Computed values

α-AlF3 in R-3c, at 2.5 GPa; PBEsol; lattice constant a 4.784 Å; lattice constant c 12.57 Å; density 3.358 g/cm³; mean distance to the nearest neighbour 1.812 Å; shortest distance from Al to its first shell of neighbours 1.812 Å; longest distance from Al to its first shell of neighbours 1.812 Å [experiment: AlF3 (VF3 type, R-3c) at ambient pressure: a = 4.925, c = 12.448 Å; AlF3 (trigonal, R-3c) at ambient pressure: density 3.1 g/cm³]